Gallium-site cadmium next to gallium-site manganese in wurtzite gallium nitride (space group P6_3mc, #186) (charge +1, spin 1, about Cs symmetry, nucleus: Mn with 4 N at 1.74 to 1.83 Å, part of the defect and with the most spin) was studied in HSE (remark: not checked against measurements), where its ⁵⁵Mn NQCC (eQV_zz/h) equals 15.8 MHz and its asymmetry parameter η equals 0.66.
Within binary-encounter-Bethe (BEB) theory on G0W0 levels//ωB97X-D3(BJ), gaseous CF2 (name: difluorocarbene) (remark: not checked against measurements) is found to have a Maxwellian electron-impact ionization rate coefficient at Te = 2 eV of 2.1e-17 m³/s, a Maxwellian electron-impact ionization rate coefficient at Te = 3 eV of 2.5e-16 m³/s, a Maxwellian electron-impact ionization rate coefficient at Te = 5 eV of 2.3e-15 m³/s and a Maxwellian electron-impact ionization rate coefficient at Te = 10 eV of 1.7e-14 m³/s.
Indium-site zinc next to a vacancy on the indium sublattice in bixbyite indium oxide (space group Ia-3, #206) (on the In site with 6 O neighbours at a mean 2.18 Å and the In site with 6 O neighbours at a mean 2.19 Å, net spin 3 μB at charge +1 and 2 μB at charge 0) was studied in r²SCAN (remark: the same atoms are lower as another defect; the spin is unsure; from an extrapolated curve; such barriers missed their lab check, and real ones can be far lower), where its classical barrier for electron capture at charge state +1 (configuration-coordinate diagram) equals 0.76 eV.
Within r2SCAN+rVV10, the reaction Sn-O + HF → Sn-F + H-O of one molecule with one Sn-O bond in ZnSnO3 glass (at the bond with the lowest transition state found) (remark: barely checked against measurements; a learned potential made the glass; probably about 0.2 eV too low, to judge by coupled cluster on molecules; the search is unsure in glasses with a metal; the molecule may have easier ways to react; the attacked bond doesn't fully break) is found to have an activation energy relative to the molecule's lowest-energy state next to the bond of 0.25 eV.
Within r2SCAN with HSE06 band edges, zinc-site sodium in ordered ZnSe0.25S0.75 (space group P-43m, #215) (an ordered alloy, in the growth that favours it most, with chemical potentials relative to the elements of -1.93 eV for Na and -1.64 eV for Zn) (remark: not checked against measurements) is found to have a formation energy (charge +1, Fermi level at VBM) of 1.88 eV, a formation energy (charge -1, Fermi level at VBM) of 2.18 eV and a defect formation energy at mid-gap of 0.67 eV.
Zn-substituted wurtzite BeO (16.7% cation-site substitution) (stress-free, one quasi-random Be40Zn8O48 cell, uniform polarization reversal through the layered hexagonal structure) was studied in LDA (remark: the same calculation in r2SCAN+rVV10 missed its lab check; real films switch at far lower fields), where its ideal coercive field from the steepest point of the switching energy profile, forward equals 44.8 MV/cm and its intrinsic switching field from the maximum slope of the energy path, backward equals 45.4 MV/cm.
Within r2SCAN+rVV10, antimony-site hydrogen in ordered AlSb0.75As0.25 (space group P-43m, #215) (an ordered alloy) is found to have a Q_Bader(H), q = +2 of -0.81 e, a Q_Bader(H), q = 0 of -0.83 e, a Q_Bader(H), q = -1 of -0.87 e and a Q_Bader(H), q = -2 of -0.88 e.
gaseous GaMe2 (name: dimethylgallium) was studied in G0W0@ωB97X-D3(BJ)//ωB97X-D3(BJ) (remark: not checked against measurements), where its ionisation energy of occupied level 7, counted from the highest, degenerate levels grouped equals 21.8 eV, its ionisation energy of occupied level 8, counted from the highest, degenerate levels grouped equals 22.2 eV and its ionisation energy of occupied level 9, counted from the highest, degenerate levels grouped equals 25.7 eV.